Calculated properties

r²SCAN+rVV10 run on Si(100)-(2×1), with one H on each dimer atom, gain peak (mostly the C-C stretch of CH bonded to two C and Ru) in the infrared difference spectrum (after less before, reacting groups only, field normal to the surface, 20 cm-1 line width) of the step Si-H* + Ru(EtCp)(dmpd) → Si-Ru(EtCp)* + Hdmpd (dmpd = 2,4-dimethylpentadienyl), 1.2 nm² cell (remark: not checked against measurements; the product may have lower forms) finished: IR intensity gain per cell, expressed as a single line of equal peak height = 1.3 km/mol